[r2SCAN+D3(BJ)] C5H7I2N5 (space group Pnma, no. 62): average electron effective mass = 2.84 m0
[LDA] Ir3 Ni2 (space group I4/mmm, no. 139), using the Ir3Rh2 cell parameters: N(E) within ~0.2 eV of E_F = 1.710 states/eV per atom
[GAM] Al5 Ru1 U1 (space group P4/mmm, no. 123) (remark: not the ground state; doubtful): cell volume per atom = 18.0 A^3/atom
[LDA+U] ordered K0.5Rb0.5UO3 (space group Fm-3m, no. 225), +3% [111] uniaxial strain: highest spin moment of any atom = 0.856 μB, elastic strain energy = 5.949 meV per atom, uniaxial tensile stress (negative in compression) = 4.087 GPa
[HSE06] CdH12TeO9 (space group R3), at 3 GPa: cell volume per atom = 9.0 A^3/atom
[PBEsol] ordered Cd0.4Hg0.4Zn0.2Se0.6S0.4 (space group Cm, no. 8), biaxially strained by +2% in the (100) plane (remark: doubtful: the gap is so narrow that the bands may be crossed or inverted): calculated E_gap = 0.07 eV
[GFN1-xTB (tight binding)] Pd7 Ta1 (space group I4/mmm, no. 139): Hill shear modulus = 53.92 GPa, modulus of elasticity (Hill average) = 145.9 GPa, elastic modulus C11 = 225.6 GPa, elastic modulus C12 = 132.3 GPa, elastic modulus C13 = 139.7 GPa, elastic modulus C33 = 217.1 GPa
[r2SCAN+D3(BJ)] Cl1 Ga1 S1 (space group R3m, no. 160): elastic modulus C33 = 34.76 GPa, elastic modulus C44 = 6.54 GPa, Voigt-Reuss-Hill Poisson ratio ν_VRH = 0.268
[BEEF-vdW] B2 CoFe, biaxially strained by +4.5% in the (110) plane: M_orb for the most magnetic atomic species = 0.062 μB, elastic strain energy = 43.38 meV per atom, avg. in-plane stress (+ = tension) = 12.17 GPa
[HSE06] Al2 As6 Ga1 In3 (space group Cm, no. 8), biaxially strained by -1.2% in the (001) plane: strong-absorption edge at α = 10 × 10⁴ cm⁻¹ = 2.601 eV, 589 nm reflectivity = 30.11 %, refractive index at 589 nm = 3.421, imaginary part of the refractive index at 589 nm = 0.187, refractive index at 193 nm = 1.865, imaginary part of the refractive index at 193 nm = 2.618
[vdW-DF2] F6 Ir1 Na1 Rb1 (space group P312, no. 149): magnetization M = 0.11 μB per atom
[PBEsol] Cd2 Pb2 Se5 Sn1 (space group P-1, no. 2), external pressure of 1 GPa: calculated minimum direct band gap = 0.739 eV
[r2SCAN+rVV10] Ba1 Cu3 Mg2 (space group P4/mmm, no. 123): cell volume per atom = 19.1 A^3/atom
[PET-OMAD-S (machine-learned potential)] Cu1 Ge2 S3 (space group P-3m1, no. 164): formation energy per atom = -0.25 eV atom⁻¹
[PET-OMat-S (machine-learned potential)] Au1 Ba2 In4 Li1 (space group Amm2, no. 38): Hill shear modulus = 13.91 GPa, modulus of elasticity (Hill average) = 36.53 GPa, Voigt-Reuss-Hill Poisson ratio ν_VRH = 0.313, isotropic aggregate V_P = 2.803 km/s, transverse sound velocity v_t of the polycrystalline aggregate = 1.462 km/s, Θ_D (elastic) = 156.9 K
[WC] L12 VRh3, biaxially strained by +2.4% in the (111) plane: N(E) within ~0.2 eV of E_F = 0.647 states/eV per atom, mean Fermi speed = 4.567 10⁵ m/s
[r2SCAN+rVV10] Al1 Cu6 Ti5 (space group Immm, no. 71): N(E) within ~0.4 eV of E_F = 0.663 states/eV per atom, spin polarisation near the Fermi level = 17.79 %, highest spin moment of any atom = 0.951 μB
[rVV10] Br1 C1 N1 (space group Pmmn, no. 59), external pressure of 1.5 GPa (remark: without LO-TO splitting): highest-frequency Γ mode without LO–TO splitting = 2159 cm⁻¹
[BEEF-vdW] ordered Hf0.5Zr0.5TiPd (space group P4mm, no. 99) (remark: doubtful: it includes the strain energy of another functional's geometry): energy difference ΔE with respect to the I4/mmm arrangement having 100% dissimilar-atom pairs = -3.063 meV per atom
[TPSS] C3 Hf1 N1 Ta4 (space group Cm, no. 8), +1% [100] uniaxial strain: N(E) within ~0.2 eV of E_F = 0.431 states/eV per atom
[PET-OMat-S (machine-learned potential)] Ga4 N1 P3 (space group Pm-3m, no. 221), using the Ga4As3N cell parameters: bulk elastic modulus = 49 GPa
[PET-OMat-S (machine-learned potential)] shandite Co3Sn2S2: formation energy per atom = -0.36 eV atom⁻¹
[PBEsol] F1 O4 Se1 Tl3 (space group I4/mcm, no. 140), +1.2% [001] uniaxial strain: average electron effective mass = 0.52 m0
[r2SCAN] Pd2As (space group Cmc21), -3.6% biaxial strain in the (001) plane: N(E) within ~0.4 eV of E_F = 0.358 states/eV per atom, elastic strain energy = 16.99 meV per atom, avg. in-plane stress (+ = tension) = -4.713 GPa
[PET-MAD-S 1.6 (machine-learned potential)] wurtzite ZnTe (space group P63mc): elastic modulus C44 = 20.00 GPa, Voigt-Reuss-Hill Poisson ratio ν_VRH = 0.281, isotropic aggregate V_P = 3.750 km/s, transverse sound velocity v_t of the polycrystalline aggregate = 2.069 km/s, Θ_D (elastic) = 224.7 K; vs experiment: ZnTe (F-43m): Poisson's ratio 0.3, longitudinal speed of sound 3.8 km/s (298 K); ZnTe (cubic, F-43m): Debye temperature 225 K (single crystal)
[r2SCAN] Au4 Ca1 Pt2 (space group I4/mmm, no. 139), -1.2% [110] uniaxial strain: N(E) within ~0.2 eV of E_F = 0.374 states/eV per atom, elastic strain energy = 1.258 meV per atom, uniaxial tensile stress (negative in compression) = -1.995 GPa
[PBEsol] P1 Se2 Sn1 (space group P21/m, no. 11): density = 5.197 g/cm3, average nearest-neighbor distance ⟨d_NN⟩ = 2.524 Å, lattice parameter a = 4.306 Å, b-axis lattice constant = 3.902 Å, lattice parameter c = 11.70 Å, β (conventional cell) = 90.68 deg
[r2SCAN-L] Cs2 O6 Rb1 Rh1 (space group Fm-3m, no. 225), (001) plane strained biaxially by +2%, remaining dimensions unchanged (remark: doubtful: the average over energy may be far from the value at the Fermi level itself, and can even change the other way): N(E) within ~0.2 eV of E_F = 1.547 states/eV per atom
[PBEsol] Co3 Pt1 Si4 Zr2 (space group P-4m2, no. 115) (remark: without LO-TO splitting): highest-frequency Γ mode without LO–TO splitting = 493 cm⁻¹
[MS2] Pb3 Sn1 Te4 (space group C2/m, no. 12), biaxially strained by +1% in the (001) plane: average electron effective mass = 0.13 m0
[PBEsol] Co8 Nb1 W1 (space group P4/m, no. 83): formation energy per atom = -0.02 eV atom⁻¹
[PBEsol] Li8 Zn1 (space group I4/mmm, no. 139): cell volume per atom = 18.0 A^3/atom